First-principles data

When the S$_\text{O}$-Zr$_\text{Si}$ complex in low quartz (silicon(IV) oxide) (charge -1, spin 1/2, about C1 symmetry, nucleus: O with 1 Si at 1.58 Å and 1 Zr at 1.99 Å, 1.99 Å from the atom with the most spin) is calculated with PBEsol on HSE06 geometries, the a$_{iso}$(¹⁷O) is 1.73 MHz, the uniaxial hyperfine constant b of the oxygen-17 nucleus (A∥ = a + 2b) is -3.23 MHz, the ¹⁷O quadrupolar coupling constant C$_Q$ is -2.18 MHz and the ∫(ρ↑ − ρ↓) dV over the atom's Voronoi cell is 0.048 electrons.

We ran PBEsol ΔSCF on r2SCAN+rVV10 geometries on a Cl atom (bonded to Si, and to Zr of the surface; one of 2 alike) of intact adsorbed SiCl4 on bare monoclinic-phase ZrO$_2$ (-111) substrate (coverage 0.75 per nm²) (remark: its lab check passed, but had no case like this; at best metastable, as a reacted form is lower) and found that its binding energy E$_b$ of the chlorine 2p3/2 level with respect to the vacuum level of the surface without adsorbates (calibrated to one measured line) is 204.27 eV.

We ran HSE06 on r2SCAN+rVV10 geometries on Mg-doped monoclinic Hf$_{0.5}$Zr$_{0.5}$O$_2$ (P21/c) with Mg on 6.25% of cation sites and charge-compensating vacancies on 3.12% of O sites (clamped to the polar phase's (111) plane at 0% biaxial strain, in its own lowest orientation, one quasi-random Hf15Zr15Mg2O62 cell) (remark: not checked against measurements; the monoclinic phase is strongly distorted) and found that its highest occupied energy level vs. that of the ferroelectric Pca2_1 film, aligned on the anions is -0.13 eV and its ΔE$_C$ relative to the polar Pca21 film (aligned at the anions) is 0.01 eV.

When the Ta$_\text{i}$ defect in Al$_2$AsSb (No. 115) (an ordered alloy) is calculated with r2SCAN+rVV10, the Bader charge on Ta for defect charge state q = +2 is 0.64 e, the Bader charge on Ta for defect charge state q = +1 is 0.29 e and the Bader charge on Ta for defect charge state q = 0 is 0.07 e.

We ran r2SCAN+rVV10 on a neutral P atom on C's site in H-covered 4H-SiC(11-20) (1.07 nm² cell) (remark: its k-points omit Γ, so the gap may be too wide) and found that its highest occupied level of the slab (with P in the third atomic layer, relative to vacuum) is -2.64 eV, its lowest unoccupied level of the slab (with P in the third atomic layer, relative to vacuum) is -2.06 eV, its highest occupied level of the slab (with P in the fourth atomic layer, relative to vacuum) is -2.65 eV and its lowest unoccupied level of the slab (with P in the fourth atomic layer, relative to vacuum) is -2.08 eV.

When Ga migration by the vacancy mechanism in RuTi (Pm-3m) (on Ru's site, paired with a vacancy of Ru) is calculated with r2SCAN meta-GGA (remark: this method missed its lab check; an upper bound), the diffusion activation energy at constant vacancy concentration is 4.19 eV.

When a Zn atom (bonded to 4 O at 1.88 to 2.01 Å) in amorphous oxide with a metal composition of In:Ga:Zn = 2:1:2 (defect-free, quenched sample 6) is calculated with r2SCAN meta-GGA (remark: such values missed their lab check; a learned potential made the glass), the ⁶⁷Zn quadrupolar coupling constant C_Q is -18.0 MHz and the electric field gradient asymmetry parameter is 0.81.

We ran r2SCAN+rVV10 on r2SCAN geometries on the recoil ejection of HfF from the surface of hydroxylated monoclinic HfO$_2$(-111) surface carrying 2.3 terminal and 2.3 bridging OH per nm², modified by F substitution of OH at 4.6 per nm² (kick along the outward normal to the group HfF as a whole with ligands that it shared with its neighbours, which has 5 Hf-O, 1 Hf-F and 1 F-Hf bonds to the surface and whose Hf lies 1.19 Å below the highest atom, 1.31 nm² cell at 0 K) (remark: not checked against measurements) and found that its rigid separation energy of neutral HfF from the surface (no atoms relaxed) is 22.61 eV.

When the aqueous cleavage of the Si-H bond of SiH3-H by water (helped by H3PO4) (3 further explicit waters, etchant at 1 mol/L, direct path with no adduct) is calculated with ωB97M-V/SMD//B3LYP-D4 (remark: this method missed its lab check), the E$_{elec}$(RC) rel. to isolated reactants is -11.4 kJ/mol, the electronic energy of the transition state relative to the separated reactants, Si-O forms, Si-H breaks and 4 H transfers is 88.3 kJ/mol and the electronic energy of the product complex relative to the isolated reactants is -52.6 kJ/mol.

We ran HSE06 at r2SCAN's lattice on C on N's site next to C on N's site in wurtzite AlN (P63mc) (charge +4, Cs symmetry, local vibrational mode: the only one, mainly a stretch of C-C) and found that its harmonic vibrational wavenumber is 1906 1/cm.

When an In atom (in CH3In; bonded to C, and to 3 Pt of the surface) of reacted InMe3 (split into CH3In (on Pt) and 2 × CH3 (on Pt)) on Pt(111) (clean surface) (coverage 0.94 per nm²) is calculated with r2SCAN on r2SCAN+rVV10 geometries (remark: other products may be lower), the Bader effective charge of indium in the ground state is 1.04 e, the Bader charge on core-ionised In, counting the hole's positive charge is 1.16 e and the ΔN$_{Bader}$ of the adsorbate (core-hole state minus ground state, overestimates charge transfer) is 0.90.

When an H atom (of a hydroxyl; nearest O at 1.013 and 1.58 Å; its O has Zn at 2.01 Å (which has 4 O), In at 2.12 Å (4 O), Zn at 2.18 Å (5 O)) at interstitial H (charge -1; as a hydroxyl; nearest metals In at 2.3 Å, Zn at 2.3 Å, Zn at 2.6 Å, In at 2.7 Å and In at 2.8 Å) in amorphous oxide with a metal composition of In:Ga:Zn = 3:1:1 is calculated with r2SCAN meta-GGA (remark: such values missed their lab check, which had only other elements; a learned potential made the glass; it may ionize in a larger cell; metals trap two of the electrons, and in HSE06 such forms are almost never as stable as charge +1), the nuclear quadrupole coupling constant C_Q of ²H is 0.165 MHz and the electric field gradient asymmetry parameter is 0.08.

We ran rev-vdW-DF2//r2SCAN+rVV10 on the reaction N2H4(g) + CH3* → N2H3* + CH4(g) (exchange with a surface group; the molecule's H atom bonds to the surface group's C atom, and the rest of the molecule stays on the surface) at a surface Ga atom on otherwise hydrogen-covered GaN(0001) surface (H on three top atoms in four, a neighbouring Ga bears H, 1.05 nm² cell) (remark: not checked against measurements) and found that its activation barrier relative to the adsorbed state is 1.40 eV, its apparent activation energy (TS relative to the separated reactants) is -0.65 eV and its energy barrier of the reverse surface reaction, from adsorbed products is 1.01 eV.

When interstitial H in the near-interface region of the Al$_2$O$_3$/In-terminated InP(001) system (1.5 Å into the InP from interface 2, the lower cation-terminated (001) face of InP against Al2O3, bonded to 1 P at charge +1, bonded to 2 In at charge -1) is calculated with HSE06 hybrid DFT (remark: one site in one model; shallow levels aren't counted), the thermodynamically stable charge state for all Fermi levels in the InP gap is 1 e.

We ran harmonic transition-state theory on optB88-vdW//rev-vdW-DF2 on the reaction Al(CH$_3$CH(CH$_2$)CH$_3$)2(Cp)* → Al(CH$_3$CH(CH$_2$)CH$_3$)2* + (Cp)* on Al-terminated Ni$_2$Al$_3$(10-11) (remark: the same calculation in rev-vdW-DF2 missed its lab check on barriers; an adsorbate's ring lies on the surface, and has nearly left its metal) and found that its log₁₀ of the forward rate constant k$_f$ (s⁻¹) at 200 °C is 9.9, its log₁₀ of the forward rate constant k$_f$ (s⁻¹) at 300 °C is 10.4 and its log₁₀ of the forward rate constant k$_f$ (s⁻¹) at 400 °C is 10.8.

We ran HSE06+D3(BJ) on a near-interface hydrogen interstitial in a-HfO$_2$/ML-WS$_2$ (5.6 Å into the amorphous HfO2 from interface 2, bonded to 1 O at charge +1, bonded to 3 Hf at charge -1) (remark: one site in one model; shallow levels aren't counted; its depth differs with its charge) and found that its stable charge state across the band gap of monolayer WS$_2$ is 1 e.

We ran DD-r2SCAN on the Al$_\text{Si}$-C$_\text{i}$ complex in elemental silicon-I (net spin 1 μB at charge 0 and 0 μB at charge -1, in a metastable form at charge 0) (remark: such values missed their lab check) and found that its vertical emission energy for radiative electron capture at charge state 0 is 0.39 eV, its vertical photoionization energy for electron emission from charge state -1 is 0.59 eV, its E$_{em}$^vert (h⁺ capture, initial q = -1) is 0.56 eV and its vertical excitation energy from the VBM to the defect level, initial charge state 0 is 0.76 eV.

We ran harmonic transition-state theory on r2SCAN+rVV10//rev-vdW-DF2 on the reaction Ru(cymene)(tmm)* + O* → Ru(cyclo[C(CH(CH3)2)CHCHC(CH2)CHCH])(tmm)* + OH* on Ru(0001) (cymene: p-cymene, tmm: trimethylenemethane) (remark: the same calculation in rev-vdW-DF2 missed its lab check on barriers; an adsorbate's ring lies on the surface, and has nearly left its metal) and found that its log10 of the reverse reaction rate per site in s⁻¹ at unit coverages and 300 °C is -24.9.

When CH$_2$CNH adsorbed on the Al-terminated NiAl(100) surface is calculated with detailed balance with unit sticking on optB88-vdW//rev-vdW-DF2 (remark: the same calculation in rev-vdW-DF2 missed its lab check on binding energies), the log10 of the thermal desorption rate constant k$_{des}$ in s⁻¹ at 200 °C is -17.5, the log10 of the thermal desorption rate constant k$_{des}$ in s⁻¹ at 300 °C is -11.2 and the log10 of the thermal desorption rate constant k$_{des}$ in s⁻¹ at 400 °C is -6.8.

When one N atom on free-standing monolayer h-BN with a 21.8° tilt boundary of pentagons and heptagons, with B-B bonds (the relaxed defect's two sides differ, and one is called the upper) is calculated with r2SCAN+rVV10 (remark: r2SCAN+rVV10 missed the one such barrier measured; bonds of the sheet break open; only between two bound sites, not for getting free; leaving the opening costs more; changing places with one of the sheet's atoms may be far easier), the E$_b$ (from above, from the landing site) is 2.98 eV and the translocation barrier from the lower-side landing site is 2.01 eV.

We ran LAK on r2SCAN geometries on a Zn atom (bonded to 4 O; 3.31 Å from the defect) at an O vacancy (charge +2; the missing O was bonded to 1 Ga and 2 Zn; nearest metals Zn at 2.2 Å, Zn at 2.3 Å, Ga at 2.7 Å, Ga at 3.1 Å and Zn at 3.3 Å) in amorphous Ga-Zn oxide (Ga:Zn = 1:5) (remark: such values missed their lab check; a learned potential made the glass; includes a lasting rearrangement of the glass) and found that its ⁶⁷Zn quadrupolar coupling constant C_Q is 47.7 MHz.

We ran r2SCAN meta-GGA on a Zn atom (bonded to 4 O; 2.71 Å from the defect) at an O vacancy holding one H (charge -1; as H on metal; the missing O was bonded to 2 In and 2 Zn; nearest metals Zn at 1.9 Å, In at 2.1 Å, In at 2.3 Å, Zn at 2.7 Å and Zn at 3.2 Å) in amorphous InZnO_x (In/Zn = 1/2) (remark: not checked against measurements; a learned potential made the glass; it may ionize in a larger cell; metals trap two of the electrons, and in HSE06 such forms are almost never as stable as charge +1; without the cell's charged background, about 0.2 eV higher per unit of positive charge; with the core hole its sign may differ) and found that its initial-state contribution to the Zn 1s binding energy shift from the average over Zn atoms in the defect-free film is 0.06 eV and its defect-induced initial-state shift in the Zn 1s binding energy of the same atom is 0.15 eV.

When the band of the bend of OH bonded to two Al (mixed with the Si-O stretch of O bonded to two Al and Si; the 2nd highest in wavenumber of 3 such; one mode per cell) at the reacting site before the step O-SiMe3* + AlMe3 → O-AlMe2* + SiMe4 (earlier: SiMe3(NMe2) binds at O-H and loses NMe2 as HNMe2) on hydroxylated α-Al$_2$O$_3$(0001) surface with 15.3 bridging OH groups per nm² (1.4 nm² cell) is calculated with r2SCAN+rVV10 (remark: such values missed their lab check in r2SCAN+rVV10), the ω$_{harm}$ is 903 1/cm.

When an O atom (bonded to 3 Ga at 1.87 to 1.93 Å) in amorphous Ga2O3 (defect-free, quenched sample 7) is calculated with HSE06 on r2SCAN geometries (remark: such values missed their lab check; a learned potential made the glass), the C_Q(¹⁷O) is 5.23 MHz.